formula; symmetry; method; result; expt.
EuRu4Sb12; Im-3; LAK; spin moment of Eu 6.91 μB; -
EuMg2Sb2; P-3m1; r2SCAN meta-GGA; spin moment of Eu 6.93 μB; -
Eu2ZnGe2OS6; P-421m; B3LYP; spin moment of Eu 6.89 μB; -
EuZnGeS4; Fddd; GGA-PBEsol; spin moment of Eu 6.68 μB; -
Eu3S4; I-43d; LAK; spin moment of Eu 6.48 μB; -
K2EuGeSe5; P21/c; r2SCAN meta-GGA; spin moment of Eu 6.84 μB; -
Eu3In2P4; Pnnm; RPBE; spin moment of Eu 6.78 μB; -
Eu3Sb4S9; Pnma; GGA-PBEsol; spin moment of Eu 6.69 μB; -
orthorhombic EuF3; -; GGA-PBEsol; spin moment of Eu 5.92 μB; -
EuPO4; P21/c; HSE06+D3; spin moment of Eu 5.91 μB; -
Eu; Im-3m; GGA-PBEsol; spin moment of Eu 7.03 μB; Eu (bcc, Im-3m): ordered moment = 5.9 μB (for Eu, helicoidal structure)
EuIr2Si2; I4/mmm; r²SCANh; spin moment of Eu 6.77 μB; -
EuCdGeS4; Ama2; BLYP; spin moment of Eu 6.83 μB; -
rock-salt EuTe; Fm-3m; PBE+D3; spin moment of Eu 6.82 μB; ordered moment = 6.94 μB (NaCl type, for Eu, extrapolated to 0 K)
KEuGeS4; P21; r²SCAN+D4; spin moment of Eu 6.35 μB; -
Eu2O2(SO4); C2/c; RPBE; "spin moment of Eu 6.08 μB; spin moment of O 0.27 μB"; -